Within PBE+D3(BJ), orthorhombic NbMo<sub>3</sub>Se<sub>8</sub> (Imm2) is found to have a ΔH<sub>f</sub> of -0.72 eV per atom.
Within PBEsol+U, Pb2TiSnO6 (R3m) (on the lattice of Pb2ZrSnO6) is found to have a m<sub>e</sub>* of 0.55 m₀.
Within PBE0@PBE, cubic BaSnO3 (Pm-3m) (-1% uniaxial strain along [111]) is found to have a calculated minimum direct band gap of 3.745 eV. In the lab, unstrained BaSnO3 (cubic perovskite, Pm-3m) shows a smallest direct gap of 3.5 eV (approximate).
tetragonal ScNbMnCo (P4mm) (at the lattice parameters of ScVMnCo) was studied in LDA (remark: doubtful), where its D(E) averaged from about 0.2 eV below to about 0.2 eV above E<sub>F</sub> equals 0.412 states/eV per atom.